{"formula": "H-covered Si(001)-2×1", "case": "band of the rock of GeH2 bonded to two Si (one mode per cell) at the reacting site before the step H* + H* → H2(g) (with one atom from each of two neighbouring top atoms that aren't dimerised (GeH-H and GeH-H); each site atom also has an outer H), 2.4 nm² cell", "xc": "rev-vdW-DF2", "remark": "less sure, as it couples to atoms that were held", "harmonic frequency [cm⁻¹]": 370}
{"formula": "amorphous SiO2 with 4.1 OH per nm²", "case": "band of the symmetric C-H stretch of CH3 bonded to O (2 modes per cell) at the reacting site after the step O-H* + SiPh(OMe)3 → O-SiPh(OMe)2* + MeOH, 1.5 nm² cell", "xc": "r²SCAN+rVV10", "remark": "such values missed their lab check in r2SCAN+rVV10; one small patch, and a learned potential made the glass; the product may have lower forms", "intensity-weighted average harmonic wavenumber [cm⁻¹]": 2998, "band position with Morse anharmonic correction [cm⁻¹]": 2866, "harmonic frequency with H replaced by D [cm⁻¹]": 2148}